Calculated properties

Calculations on rutile-type osmium(IV) oxide (shear strain of +3.6% between the [110] and [001] directions) with PBEsol yield a calculated E_gap of 0.00 eV.
With r2SCAN-L, we obtain for AlB₂P₂As in I-4m2 ((001) in-plane biaxial strain of +2%, no out-of-plane cell relaxation) a calculated E_gap of 0.95 eV.
Calculations on La₃AsP in C2/m with HSE12 yield a calculated E_gap of 0.00 eV.
With PBEsol+SOC, we obtain for MoTeS₄ in P2/m ((100) in-plane biaxial strain of +3%, no out-of-plane cell relaxation) a calculated E_gap of 0.00 eV.
Calculations on CAS2 in P-3 with HSE06 yield a calculated E_gap of 6.82 eV.
With HSE12, we obtain for NaLi₂As (sodium lithium arsenide) in Fm-3m a calculated E_gap of 1.99 eV.
With PBEsol, we obtain for InLa₂ intermetallic in Cmcm a calculated E_gap of 0.00 eV.
Calculations on LaV2Si2C in P4/mmm with PBEsol+DMFT yield a calculated E_gap of 0.00 eV.
Calculations on Mg3ZnO4 in Pm-3m with r2SCANh yield a calculated E_gap of 3.98 eV.
Calculations on B2 rhodium aluminide (under biaxial strain of -3% in the (110) plane) with PBEsol yield a calculated E_gap of 0.00 eV.
Calculations on Y₂C₃N₆ in C2/m (under biaxial strain of +2.4% in the (001) plane) with HSE06 yield a calculated E_gap of 3.69 eV.
Calculations on Ni₃Co₂Cu intermetallic in P-3m1 (lattice fixed to that of Ti₃Co₂Cu) with WC yield a calculated E_gap of 0.00 eV.